## Cs2RbKCd4P4 (space group No. 12)
AM05 results
me*: 0.05 mₑ

## SbTeCl (space group No. 156), ultrathin sheet, 2 layers
MS2 results
me*: 0.17 mₑ

## InSeO3F (space group P21/m)
r2SCAN+rVV10 results
me*: 0.60 mₑ

## Cd5SSe4 (space group Cm)
GLLB-SC results
me*: 0.11 mₑ

## Mg3Se2Te (space group No. 9)
LDA results
me*: 0.17 mₑ

## GeBi2S4 (space group No. 166)
HSE06 results
me*: 0.23 mₑ

## SnGe2SiSe7S (space group No. 1)
PBEsol results
me*: 0.60 mₑ

## CdHg2Zn2Te5 (space group No. 5)
AM05 results
me*: 0.03 mₑ

## RbCdInBr6 (space group No. 149)
HSE06 results
me*: 0.51 mₑ

## Bi4Sb2Se4Te5 (space group Cm)
r2SCAN+rVV10 results
me*: 0.17 mₑ

## CsRbPdS2 (space group No. 44)
r2SCAN results
me*: 1.09 mₑ

## YAgS2 (space group No. 10)
r2SCAN results
remark: doubtful
me*: 0.81 mₑ

## Y3LuS3O4 (space group No. 38)
r2SCAN results
me*: 0.36 mₑ

## Ca3Bi3As2PSe3 (space group No. 8)
AM05 results
me*: 5.19 mₑ

## Cs2GeCl5I (space group No. 107)
AM05 results
me*: 0.55 mₑ

## Na2ZnSiSe4 (space group No. 82)
r2SCAN results
me*: 0.24 mₑ

## Rb2CdFCl3 (space group No. 71)
r2SCAN results
me*: 0.48 mₑ

## Rb2CdF4 (space group No. 139)
LDA+SOC results
me*: 0.50 mₑ

## Cs2MgSn (space group No. 63)
PBEsol results
me*: 0.45 mₑ

## HfSHBr (space group No. 160), ultrathin sheet, 2 layers
r2SCAN+D3(BJ) results
remark: doubtful: the result may have an error that comes from the set-up or the analysis
me*: 2.91 mₑ

## AgHS (space group No. 39), ultrathin sheet, 1 layer
r2SCAN+D3(BJ) results
me*: 0.43 mₑ

## InAl4AsSb4 (space group No. 44)
r2SCAN results
me*: 0.19 mₑ

## LaCuO3 (space group No. 40)
r2SCAN results
me*: 2.49 mₑ

## InGeO3 (space group P-31m)
PBEsol results
me*: 0.23 mₑ

## Mg3BeGe4P8 (space group No. 5)
mBJ results
me*: 0.34 mₑ

## MgAsP (space group No. 33)
PBEsol results
me*: 0.48 mₑ

## BeHg3S4 (space group No. 121)
PBEsol results
me*: 0.07 mₑ

## NaTaN2 (space group I-42d)
PBEsol results
me*: 0.72 mₑ

## Mo5S3Se7 (space group No. 8), ultrathin sheet, 1 layer
r2SCAN+D3(BJ) results
me*: 0.49 mₑ

## Mg2Zn2SSeTe2 (space group No. 81)
r2SCAN results
me*: 0.18 mₑ

## magnesium molybdate (space group No. 125)
PBEsol results
me*: 1.26 mₑ

## LiTaCoGa (space group No. 216)
mBEEF results
me*: 3.14 mₑ